DFT results

DFT-r2SCAN run on rhombohedral Pd₃Ca (space group R-3m) finished: ħω_p = 3.18 eV, root mean square (RMS) electron velocity on the Fermi surface = 2.93 ×10⁵ m/s, bulk resistivity × electron mean free path = 17.3 ×10⁻¹⁶ Ω m², minimum plasma frequency = 2.53 eV, ωp,max = 3.46 eV, ρλ along the most favorable axis = 14.7 ×10⁻¹⁶ Ω m²
DFT-r2SCAN run on orthorhombic AgHoSe₂ (space group P2₁2₁2₁) finished: bulk/shear modulus ratio = 2.34, speed of sound (longitudinal) = 3.55 km s⁻¹, transverse sound velocity = 1.85 km s⁻¹, average sound velocity = 2.07 km s⁻¹, Debye temp. = 212 K, lower limit of lattice thermal conductivity = 0.48 W/(m·K)